Mg3ScNi4 in P4/mmm, (110) face, 8.7 Å slab by HSE06 => calculated E_gap 0.00 eV
Mg3SSe2 in Immm by HSE06 => calculated E_gap 2.89 eV